| Compound | Space group | Case | Functional | Result |
|---|---|---|---|---|
| ZrCu3S4 | P-43m | -1.5% biaxial strain in the (001) plane, other dimensions held | r²SCAN | calculated band gap 0.0 eV |
| UH2O4 | Cmce, no. 64 | +3% biaxial strain parallel to (100) | r²SCAN+D3(BJ) | static permittivity 9 |
| Ca2ZnSn | Fm-3m | - | r²SCAN0 | volume 27 Å³/atom |
| TaW4Cr4 | I4/mmm | +2% biaxial strain in the (001) plane | HSEsol | volume 14 Å³/atom |
| C8H12O4 | P-1 | - | DD-r²SCANH | calculated smallest direct gap 7.531 eV |
| ScZr4TiGe4 | P4/m | - | PET-OMat-S (machine-learned potential) | volume 19 Å³/atom |
| Ba4PbBr10 | I4/m, no. 87 | - | GLLB-SC | calculated smallest direct gap 6.431 eV |
| Nb2FeZn | P4/mmm, no. 123 | - | MACE-MPA-0 (machine-learned potential) | shear modulus (Hill average) 43.98 GPa; Young's modulus (Hill average) 121.6 GPa; elastic constant C11 228.7 GPa; elastic constant C12 141.8 GPa; elastic constant C13 142.6 GPa; elastic constant C33 239.2 GPa |